DFT results

1. Zr2NbSi2 (P4/mbm), (100) surface, 10.3 Å film: HSEsol vacuum work function 3.67 eV
2. hexagonal KTl(10-10) (P6<sub>3</sub>/mmc), d<sub>slab</sub> = 13.9 Å: hybrid DFT (HSE06) (remark: doubtful: it includes the strain energy of another functional's geometry) γ<sub>surf</sub> 0.31 J/m^2
3. BaY<sub>2</sub>Ag<sub>3</sub>, (110)-oriented film, thickness ≈ 8 Å, indices referred to the ordered cell, Eu substituted for the outermost Ba: hybrid DFT (HSE06) calculated VBM–CBM gap 0.00 eV
4. rhombohedral Hf<sub>3</sub>Zr<sub>2</sub>C<sub>2</sub>N<sub>3</sub> (R3m): SOGGA (remark: doubtful: it includes the strain energy of another functional's geometry) E<sub>form</sub> -1.62 eV per atom
5. tetragonal ordered W<sub>0.5</sub>Mo<sub>0.5</sub>(100) (P4/nmm), d<sub>slab</sub> = 4.4 Å: DFT (PBEsol) vacuum work function 4.54 eV
6. TaNbC2 (I41/amd), (001) surface, 11.1 Å film: vdW-DF vacuum work function 3.54 eV
7. monoclinic Al<sub>6</sub>P<sub>2</sub>As<sub>3</sub>Sb (Pm): HLE17 calculated largest gap near E<sub>F</sub> 1.696 eV, calculated energy gap between occupied and unoccupied states 1.696 eV
8. trigonal RbMoTeO<sub>6</sub> (P312): DFT (r2SCAN) length of lattice vector a 5.331 Å, lattice parameter c 6.168 Å, theoretical density 4.429 g cm⁻³, mean NN distance 2.064 Å, separation of the closest pair of atoms 1.951 Å
9. orthorhombic Fe<sub>3</sub>PdNi<sub>4</sub> (Pmma), Ru incorporated on the Fe sublattice (site 3 of 3), 1 of 12 replaced: DFT (r2SCAN) substitution energy 0.65 eV
10. triclinic NiIrCu<sub>12</sub> (P-1): rev-vdW-DF2 (remark: doubtful: it includes the strain energy of another functional's geometry) E<sub>form</sub> 0.03 eV per atom
11. monoclinic ordered Hg<sub>0.375</sub>Zn<sub>0.625</sub>S<sub>0.5</sub>Te<sub>0.5</sub> (Pm), neutral S antisite on the Te site (site 3 of 4), periodic cell with 32 atoms: DFT (r2SCAN) average outward displacement of the defect's nearest neighbors -0.196 Å, largest host-atom relaxation distance 0.263 Å
12. Ta3Mo (I4/mmm), (100) surface, 4.6 Å film: r2SCAN+SOC electronic density of states near the Fermi level (within about 0.2 eV) 1.352 states/eV per atom
13. tetragonal Y<sub>2</sub>Pt<sub>3</sub>CuGe<sub>4</sub> (P-4m2), neutral Cu antisite on the Y site, 30-atom simulation cell, with respect to the elemental phases: PET-OMAD-S (machine-learned potential) formation energy E<sub>f</sub> 4.26 eV
14. rhombohedral Ni<sub>3</sub>CuAl<sub>3</sub>(11-20) (R3m), d<sub>slab</sub> = 4.0 Å: DFT (r2SCAN) (remark: doubtful: it includes the strain energy of another functional's geometry) γ<sub>surf</sub> 1.56 J/m^2
15. tetragonal SrGa<sub>2</sub>O<sub>4</sub> (I-42d), neutral Sr self-interstitial, 28-atom simulation cell, with respect to the elemental phases: MACE-MPA-0 (machine-learned potential) formation energy E<sub>f</sub> 2.05 eV
16. tetragonal SrAl<sub>12</sub> (I4/mmm), neutral Al vacancy defect (site 3 of 3), Al-rich environment, 52 atoms per supercell: rev-vdW-DF2 (remark: doubtful: it includes the strain energy of another functional's geometry) formation energy E<sub>f</sub> 0.37 eV